Crystal	Symmetry	Theory	Result
monoclinic In₂AlCrS₆	C2/c, monoclinic	r2SCAN	largest sphere-integrated spin magnetic moment 2.76 Bohr magnetons
rhombohedral TiCu₉In₂	R3̄m, rhombohedral	r2SCAN	largest sphere-integrated spin magnetic moment 0.88 Bohr magnetons
NaFe(SO4)2	C2/m	r2SCAN+U	largest sphere-integrated spin magnetic moment 4.03 Bohr magnetons
orthorhombic Fe₅IrPt₄	Pmmm, orthorhombic	r2SCAN	largest sphere-integrated spin magnetic moment 3.35 Bohr magnetons
hexagonal Zr₆MnAs₂	P6̄2m, hexagonal	r2SCAN	largest sphere-integrated spin magnetic moment 2.75 Bohr magnetons
orthorhombic Sc₃Fe₂Ge₇	Cmmm, orthorhombic	r2SCAN	largest sphere-integrated spin magnetic moment 1.16 Bohr magnetons
La3Co4Ni2	C2/m	r2SCAN	largest sphere-integrated spin magnetic moment 1.74 Bohr magnetons
orthorhombic LaY₂Fe	Pnma, orthorhombic	r2SCAN	largest sphere-integrated spin magnetic moment 1.93 Bohr magnetons; min E(other magnetic orders) − min E(altermagnetic orders) -23 meV per magnetic atom
monoclinic ordered Hf₀.₅Ti₀.₅I₃	C2/m, monoclinic	r2SCAN+U+rVV10	largest sphere-integrated spin magnetic moment 1.52 Bohr magnetons
monoclinic La₂Mn₂C₃	C2/m, monoclinic	r2SCAN	largest sphere-integrated spin magnetic moment 1.69 Bohr magnetons
YMg	P4/nmm	r2SCAN	largest sphere-integrated spin magnetic moment 0.16 Bohr magnetons
tetragonal La₂MnRh₄As₃	P4̄m2, tetragonal	r2SCAN	largest sphere-integrated spin magnetic moment 3.72 Bohr magnetons
trigonal NaAgTcCl₆	P3̄1c, trigonal	r2SCAN	largest sphere-integrated spin magnetic moment 2.06 Bohr magnetons
tetragonal V₈Al₇	P4₂/mnm, tetragonal	r2SCAN	largest sphere-integrated spin magnetic moment 1.05 Bohr magnetons; min E(other magnetic orders) − min E(altermagnetic orders) -15 meV per magnetic atom
orthorhombic MnRh₅Zn₆	Immm, orthorhombic	r2SCAN	largest sphere-integrated spin magnetic moment 4.02 Bohr magnetons
monoclinic Cs₃FeO₃	P2₁/c, monoclinic	r2SCAN+U	largest sphere-integrated spin magnetic moment 3.67 Bohr magnetons; min E(other magnetic orders) − min E(altermagnetic orders) -35 meV per magnetic atom